DFT results

Task: estimate the transition-state theory on RPBE//r2SCAN+rVV10 result for the reaction Si-H* + SiHCl3 → Si-Cl* + SiH2Cl2 (ligand's swap with surface hydrogen) on H:Si(100)-2×1 with both atoms of every dimer singly terminated (lateral cell size 1.18 nm²) (remark: not checked against measurements).
Answer: lg(r/s⁻¹) per vacant site for reaction from the gas phase at 100 °C and 1 Torr -26.8, lg(r/s⁻¹) per vacant site for reaction from the gas phase at 200 °C and 1 Torr -20.8, lg(r/s⁻¹) per vacant site for reaction from the gas phase at 300 °C and 1 Torr -16.9 and lg(r/s⁻¹) per vacant site for reaction from the gas phase at 400 °C and 1 Torr -14.1

Q: What does transition-state theory on HSE06-D3(BJ)//r2SCAN+rVV10 with a CCSD(T) cluster correction give for the etch step (*O)SiF3 + FNO(g) → *ONO + SiF4(g) (FNO breaking the last Si-O back bond; once the site has reacted with 2 HF) on amorphous SiO2 with 4.1 OH per nm² (at the Si that starts bonded to F at 1.56, F at 1.57, F at 1.57 and O at 1.60 Å, whose 1.60 Å bond breaks, 1.45 nm² cell) (remark: r2SCAN+rVV10 missed its lab check on barriers; a lower path may exist; one patch of a glass that a learned potential made; one site of one small amorphous model; the products lie above the transition state; the surface is metastable, as it has a lower form)?
A: The log10 of the rate of passage through the TS in s⁻¹ per free site from the gas-phase reactant at 1 Torr and 25 °C is -0.2, the log10 of the rate of passage through the TS in s⁻¹ per free site from the gas-phase reactant at 1 Torr and 250 °C is 0.6, the log10 of the rate of passage through the TS in s⁻¹ per free site from the gas-phase reactant at 1 Torr and 600 °C is 1.1, the log10 of the rate constant in s⁻¹ for reaction from the adsorbed state at 25 °C is 4.8, the log10 of the rate constant in s⁻¹ for reaction from the adsorbed state at 250 °C is 7.6 and the log10 of the rate constant in s⁻¹ for reaction from the adsorbed state at 600 °C is 9.1.

Q: What does transition-state theory on RPBE//r2SCAN+rVV10 give for the reaction AsH3(g) → AsH2* + H* (dissociative adsorption) at the two atoms of one dimer (bare Ge and bare Ge) on clean Si0.5Ge0.5(001)-(2×1) surface, pseudomorphically strained to Si (−2.0% strain) (lateral cell area of 2.36 nm²) (remark: r2SCAN+rVV10 missed its lab check on barriers; one random arrangement of the alloy)?
A: The log rate (base 10, s⁻¹ per free site) with the gas at 1 Torr as the initial state, at 400 °C is -2.2, the log rate (base 10, s⁻¹ per free site) with the gas at 1 Torr as the initial state, at 600 °C is -1.1, the log rate (base 10, s⁻¹ per free site) with the gas at 1 Torr as the initial state, at 800 °C is -0.4 and the log rate (base 10, s⁻¹ per free site) with the gas at 1 Torr as the initial state, at 1000 °C is 0.2.

Task: estimate the transition-state theory on HSE06-D3(BJ)//r2SCAN+rVV10 result for the etch step (*Ge)GeF3 + HF(g) → *GeH + GeF4(g) (HF breaking the last Ge-Ge back bond; once the site has reacted with 2 HF) on H-terminated Ge(111) (one H per surface Ge atom) (1.25 nm² slab model) (remark: r2SCAN+rVV10 missed its lab check on barriers; a barrierless path may exist; other bonds change too).
Answer: log10 of the rate of passage through the TS in s⁻¹ per free site from the gas-phase reactant at 1 Torr and 25 °C -27.9, log10 of the rate of passage through the TS in s⁻¹ per free site from the gas-phase reactant at 1 Torr and 250 °C -14.8, log10 of the rate of passage through the TS in s⁻¹ per free site from the gas-phase reactant at 1 Torr and 600 °C -7.7, log10 of the rate constant in s⁻¹ for reaction from the adsorbed state at 25 °C -23.8, log10 of the rate constant in s⁻¹ for reaction from the adsorbed state at 250 °C -8.6 and log10 of the rate constant in s⁻¹ for reaction from the adsorbed state at 600 °C -0.4

Task: estimate the transition-state theory on r2SCAN+rVV10 result for the etch step F2(g) → F (near the surface, with no covalent bond to it) + F (on its neighbour Si), with the surface's C-Si parted (the first reaction of F2 near the C-Si back bond of (*Si)3CF) on 4H-SiC(000-1), with one F on each top C atom (A = 0.98 nm² per surface cell) (remark: this method missed its lab check on barriers; another bond may react more easily; on the hexagonally stacked one of this polytype's two terraces).
Answer: lg(r/s⁻¹) per free surface site at 25 °C, starting from the gas at a pressure of 1 Torr -12.5, lg(r/s⁻¹) per free surface site at 250 °C, starting from the gas at a pressure of 1 Torr -6.1, lg(r/s⁻¹) per free surface site at 600 °C, starting from the gas at a pressure of 1 Torr -2.5 and log10 of the rate constant (s⁻¹) from the adsorbed state at 25 °C -5.3

Task: estimate the transition-state theory on RPBE//r2SCAN+rVV10 result for the etch step (*N)2(*NH)Si(NH2) + HF(g) → (*N)2(*NH)SiF + NH3(g) (HF replacing NH2) on β-phase Si3N4(0001) with mixed surface termination, 6.0 NH2 plus 6.0 NH per nm² (A = 1.50 nm² per surface cell) (remark: r2SCAN+rVV10 missed its lab check on barriers).
Answer: lg(r/s⁻¹) per free surface site at 250 °C, starting from the gas at a pressure of 1 Torr -5.9, lg(r/s⁻¹) per free surface site at 600 °C, starting from the gas at a pressure of 1 Torr -2.5, log10 of the rate constant (s⁻¹) from the adsorbed state at 25 °C -9.8, log10 of the rate constant (s⁻¹) from the adsorbed state at 250 °C -0.2 and log10 of the rate constant (s⁻¹) from the adsorbed state at 600 °C 4.9